Computed values

Crystal  Symmetry  System  Theory  Remark  Result
HBr attack on an In(OH)2(H2O)-SbH2 cluster representing InSb with In–Sb bond rupture in aqueous medium  -  3 further explicit waters, etchant at 1 mol/L, its parts already together, a path on which the metal first binds the new group  LC-ωPBE-D3(BJ)/SMD//B3LYP-D4  this method missed its lab check; the vibrations don't confirm a saddle; includes the metal's uptake of water; the metal may hold too few waters  ΔG‡(TS1) vs. separated reactants (In–Br formation, 25 °C) -36.4 kJ/mol
reaction Ru(chd)(CO)2* → Ru(chd)(CO)* + CO* on Al/Ru-terminated RuAl(110)  -  chd: 1,3-cyclohexadiene  rev-vdW-DF2  this method missed its lab check; no saddle was found on the path  barrier along the proposed path, relative to the adsorbed reactant 0.16 eV
sphalerite zinc telluride  -  substitutional Sn on the Zn site (Sn_{Zn}), net spin 1 μB at charge +1 and 0 μB at charge 0  DD-r2SCAN  such values missed their lab check  emission FWHM at 0 K for electron capture in charge state +1 0.15 eV; emission linewidth at 0 K for hole capture by the 0 charge state 0.14 eV
amorphous 2:1:3 indium-gallium-zinc oxide  -  Ga atom (bonded to 4 O; 3.76 Å from the defect) at an O vacancy (charge 0; the missing O was bonded to 2 In and 2 Zn; nearest metals In at 1.3 Å, Zn at 2.1 Å, In at 2.4 Å, Zn at 3.1 Å and Zn at 3.1 Å)  r²SCAN  such values missed their lab check; a learned potential made the glass; the sign means little, as η is near 1  ⁷¹Ga QCC (C_Q) -10.6 MHz; quadrupolar asymmetry parameter η_Q 0.99
decomposition of chemisorbed or physisorbed SiH2 to surface-bound SiH and H on Si/Ti-terminated Ti5Si3(0001)  -  -  RPBE//rev-vdW-DF2  the program warned about an electronic state; the barrier may be too low, as DFT didn't follow the whole path  transition-state energy relative to the adsorbed reactant 0.33 eV
cubic boron nitride  -  pair made of a N vacancy and an interstitial H atom (V_{N}–H_{i}), charge +1, spin 1/2, about C3v symmetry, nucleus: N with 4 B at 1.54 to 1.56 Å, 2.21 Å from the atom with the most spin, mean of 3 alike  HSE  the sign means little, as η is near 1  ¹⁴N nuclear quadrupole coupling constant 0.23 MHz; electric field gradient asymmetry parameter 0.94
IrH(PF3)4 adsorbed on Si-terminated IrSi(011) (axes b < a < c) with 5.1 Cl per nm² adsorbed beforehand  -  1.57 nm² cell  optB88-vdW//rev-vdW-DF2  a rough estimate, and no saddle; the path's top lies elsewhere  adlayer penetration energy, referenced to the gas-phase molecule 0.52 eV
nickel monosilicide  Pnma  random distribution of Zr on the Si sublattice, 12.0 per 100 lattice sites, or 24% of the Si sites, atoms at rest, averaged over directions  r2SCAN + Kubo-Greenwood on PBEsol geometries  the lattice partly rebuilt itself on relaxing; a cell changed shape, which a film might not allow; not fully relaxed  residual electrical resistivity 213 μΩ·cm; ρ_res/c (c = defect concentration) 18 μΩ cm per % of sites
bare silver (111) substrate  -  band of the antisymmetric N-C stretch of CH3 bonded to N (mixed with the rock of CH3 bonded to N; one mode per cell) at the reacting site after the step SiMe3(NMe2) → SiMe3* + NMe2*, 1.2 nm² cell  rev-vdW-DF2  such values missed their lab check in r2SCAN+rVV10; the product may have lower forms  vibrational frequency in the harmonic approximation 1120 cm-1
B1 tantalum monocarbide  -  substitutional Ru on the Ta site (Ru_{Ta})  RPBE  not checked against measurements  relaxation volume -1.6 Å^3; slope of the defect formation energy versus biaxial strain in the (001) plane (tensile positive) 50 meV/%; strain derivative of the defect formation energy under uniaxial tension along [100] 21 meV/%
amorphous indium gallium oxide with an atomic In:Ga ratio of 3:1  -  O atom (bonded to 4 In; 2.47 Å from the defect) at an O vacancy with one H 2.3 Å away (charge -1; as H on metal; the missing O was bonded to 3 In; the metals nearest to the vacant site are In at 1.3 Å, In at 2.0 Å, In at 2.5 Å, In at 3.7 Å and In at 3.8 Å)  r²SCAN  such values missed their lab check; a learned potential made the glass; the structure isn't a minimum in HSE06; it may ionize in a larger cell; metals trap two of the electrons, and in HSE06 such forms are almost never as stable as charge +1  C_Q(¹⁷O) 2.53 MHz; quadrupolar asymmetry parameter η_Q 0.42
beta-Si3N4 (10-10) (clean surface)  -  Cl atom (in BCl2; bonded to B; one of 2 alike) of reacted BCl3 (split into BCl2 (on N) and Cl (on Si)), coverage 0.76 per nm²  PBEsol ΔSCF on r2SCAN+rVV10 geometries  its lab check passed, but had no case like this; other products may be lower  Cl 2p3/2 core ionization energy (relative to the vacuum level of the surface with no adsorbate, calibrated using one experimental peak) 205.35 eV
one CO molecule on a suspended 1H-MoS2 monolayer with a nanopore of one ring, three Mo and three S columns missing  -  chemisorbed  r2SCAN+rVV10  one such state, which may not be the lowest  max. atomic displacement (sheet) 0.09 Å; magnetic moment from the integrated net spin density 2 μ_B
shorted wurtzite-Al0.67Sc0.33N (0001) capacitor with Pt(111) as the lower and W(110) as the upper electrode  -  8 cation planes thick, ordered alloy with zigzag chains of the rarer cation, fcc Pt and bcc W strained to fit the film, abrupt single-domain model, polarized away from the top interface, at the interface that the polarization points away from  r2SCAN+rVV10  not checked against measurements; an electrode reconstructed  number of contacts from film N to electrode W, normalized by interface area 18.1 per nm²; smallest interatomic separation between film-side N and electrode-side W 2.05 Å; average N(film)–W(electrode) contact distance 2.30 Å; number of contacts from film Al to electrode W, normalized by interface area 18.1 per nm²; smallest interatomic separation between film-side Al and electrode-side W 2.68 Å; average Al(film)–W(electrode) contact distance 3.05 Å
amorphous Co50Ta50  -  melt-quenched, begun with parallel moments, atoms at rest, two spin channels in parallel  LDA + Kubo-Greenwood on PBEsol geometries  the same calculation in PBEsol missed its lab check on glasses; spin mixing could raise it; a learned potential made the glass  residual electrical resistivity 139 μΩ·cm
reaction Ir(hfac)(CO)2* → Ir(CO)2* + hfac* on Ir(111) precovered with 4.3 C2H5 per nm²  -  1.61 nm² cell, hfac: hexafluoroacetylacetonate  rev-vdW-DF2  this method missed its lab check on clean surfaces' barriers; the barrier may be too high, as the path starts above the reactants' lowest state  transition-state energy relative to the adsorbed reactant 2.05 eV
NiCl2(10-14) with an extra NiCl2 formula unit  -  reaction Ni(Me2amd)* + Cl* → NiCl(Me2amd)(g) (Me2amd = N,N'-dimethylacetamidinate) at the added Ni atom (originally bonded to 4 Cl), 1.44 nm² cell  RPBE//r2SCAN+rVV10  not checked against measurements  energy to desorb the etch product 0.34 eV
hydrogen-passivated Si0.5Ge0.5(100)-2×1 surface (one H on each dimer atom)  -  N atom (in NH2; bonded to 2 H, and to Si of the surface) of reacted NH (turned into NH2 (with H from the slab, on Si)), coverage 0.82 per nm²  PBEsol ΔSCF on r2SCAN+rVV10 geometries  one random arrangement of the alloy; other products may be lower  N 1s core ionization energy (relative to the vacuum level of the surface with no adsorbate, calibrated using one experimental peak) 403.06 eV
EtSH adsorbed on bare rutile GeO2(110)  -  coverage 0.93 per nm², intact  rev-vdW-DF2//r2SCAN+rVV10  not checked against measurements; depends on the slab's thickness  E_ad (negative values indicate attraction to the surface) -1.40 eV
C  Fd-3m  Ir on C's site, charge +1, atom: C with 3 C at 1.51 Å and 1 Ir at 1.83 Å, 1.8 Å from the defect  PBEsol ΔSCF on r2SCAN geometries  such values missed their lab check; one k-point can split like atoms by about 0.3 eV  C 1s core-electron binding energy shift (ΔCEBE) relative to the pristine lattice 0.48 eV
the gas-phase dissociative ionization e⁻ + Fe(O2CH)2 → Fe(O2CH) + O2CH⁺ (rearranged) + 2 e⁻  -  -  CCSD(T)//ωB97X-D3(BJ)  not checked against measurements; a ground state's spin is unsure  thermochemical threshold at 0 K 12.59 eV
amorphous gallium zinc oxide with an atomic Ga:Zn ratio of 2:1  -  O atom (bonded to 2 Ga and 1 Zn; 3.42 Å from the defect) at interstitial H (charge -1; as a hydroxyl; nearest metals Ga at 2.4 Å, Ga at 2.4 Å, Ga at 2.7 Å, Zn at 2.8 Å and Ga at 3.1 Å)  LAK on r2SCAN geometries  such values missed their lab check; a learned potential made the glass; metals trap two of the electrons; includes a lasting rearrangement of the glass  C_Q(¹⁷O) 3.91 MHz
H-passivated 4H-SiC(0001) with one H per top-layer Si atom  -  band of the Si-H stretch of SiH bonded to three C (5 modes per cell) at the reacting site before the step Si-H* + Hf(NMe2)4 → Si-Hf(NMe2)3* + HNMe2, 1.0 nm² cell  rev-vdW-DF2  -  intensity-weighted band center in the harmonic approximation 2116 cm-1
reaction HCOOH* → HCOO* + H* on Ru(10-15) precovered with 2.2 TMM per nm²  -  1.35 nm² cell, tmm: trimethylenemethane  harmonic transition-state theory on optB88-vdW//rev-vdW-DF2  the same calculation in rev-vdW-DF2 missed its lab check on clean surfaces' barriers; the layer has a lower arrangement that the search missed; the barrier may be too high, as the path starts above the reactants' lowest state; counts from the reactant's rearranged layer; the top may be too high, as its layer is in a higher form than the reactant's; the search may have missed a lower arrangement of the layer; any barrier to entering the layer is left out  log₁₀ of the reaction probability per gas-surface collision at 300 °C, without blocking by the layer 0.0
bare C54-TiSi2(001)  -  recoil ejection of Si from the surface, kick along the outward normal to the Si atom, which has 4 Si-Ti and 3 Si-Si bonds to the surface and is outermost, 1.57 nm² cell at 0 K, one trajectory after a recoil of 5.949 eV  r2SCAN molecular dynamics  -  restoring force on Si at 80.44 fs 0.86 eV/Å; restoring force on Si at 107.01 fs 0.54 eV/Å; restoring force on Si at 138.81 fs 0.28 eV/Å
HfO2/SiO2/Si0.75Ge0.25(001) (channel strained to Si)  -  Si atom (bonded to 1 H at 1.47 Å, 2 Si at 2.34 to 2.35 Å and 1 Ge at 2.39 Å; bonded to the added H; 4.6 Å into the Si0.75Ge0.25 from the Si0.75Ge0.25/SiO2 interface at the channel's upper face) at a Si vacancy with added 3 H (charge -1; 3.2 Å into the Si0.75Ge0.25 from the Si0.75Ge0.25/SiO2 interface at the channel's upper face) in a stack  r2SCAN ΔSCF on HSE06 geometries  atoms' shifts narrowly missed their lab check; one small model of the interface; the alloy is an ordered stand-in; the frozen core made Si's shifts 12% too large in test molecules  E_B(Si 2p) − ⟨E_B⟩(Si 2p inside defect-free Si0.75Ge0.25) -0.31 eV
monoclinic zirconium oxide  -  pair made of substitutional La on the Zr site and substitutional Ta on the Zr site (La_{Zr}–Ta_{Zr}), charge +1, spin 1/2, about C1 symmetry, nucleus: Zr with 7 O at 2.01 to 2.71 Å, 2.71 Å from the atom with the most spin  PBEsol on HSE06 geometries  a lower, rearranged state exists  local spin population from Voronoi analysis -0.008 electrons
a 3-atom Bi cluster on bare Si(100), with buckled dimers (p(2×2))  -  unreacted with the surface  GGA-PBEsol  the same calculation in r2SCAN+rVV10 missed its lab check  flat-lying to heaped or upright conversion energy 1.16 eV
oxygen vacancy near the Si4O5N2/Si(001) interface  -  4.8 Å into the amorphous Si4O5N2 from interface 2, at a site bonded to 2 Si  HSE  one site in one model; the carrier is trapped on other atoms nearby; its rebonding leaves an atom further out short of a bond; this method missed its lab check  isotropic HFCC (29Si) of the atom with the largest spin population, charge state +1 -357.8 MHz
amorphous In-Ga-Zn oxide (In:Ga:Zn = 3:2:1)  -  O atom (bonded to 1 In, 1 Ga and 1 Zn; to 2 In, 1 Ga and 1 Zn without the defect; 2.47 Å from the defect) at interstitial H (charge -1; as a hydroxyl; nearest metals Ga at 2.5 Å, Ga at 2.6 Å, Ga at 2.6 Å, In at 2.8 Å and In at 2.8 Å)  r²SCAN  not checked against measurements; a learned potential made the glass; it may ionize in a larger cell; metals trap two of the electrons, and in HSE06 such forms are almost never as stable as charge +1; includes a lasting rearrangement of the glass; without the cell's charged background, about 0.2 eV higher per unit of positive charge; with the core hole its sign may differ  O 1s XPS binding energy shift (initial-state approximation) referenced to the mean of all O sites in the defect-free film 0.05 eV; defect-induced initial-state shift in the O 1s binding energy of the same atom -0.15 eV
slab model of the orthorhombic Pca21 Hf0.5Zr0.5O2 (100) surface (free-standing, 6 cation layers)  -  polar axis c, Hf and Zr in alternate planes, 1×2 cell, bare, doped with 2 Sc for Hf and 1 O vacancy per 51 Å² cell, dopants in the outermost cation layer at the face with the lower vacuum level before doping  r2SCAN on r2SCAN+rVV10 geometries  the same calculation in r2SCAN+rVV10 missed its lab check; the doped film is only metastable with the dopants in the middle; includes a rearrangement of a face with the dopants in the middle  segregation energy relative to the film midplane, with E_seg < 0 meaning segregation is favourable -0.597 eV per Sc
Re single atom on a free-standing 1H-WSe2 monolayer with a single O-for-Se substitution in the top Se layer  -  -  RPBE on r2SCAN+rVV10 geometries  not checked against measurements; leaving the opening costs more; a lower state that displaces an atom of the sheet isn't counted  activation energy for penetration of the sheet from its lowest-energy site 1.64 eV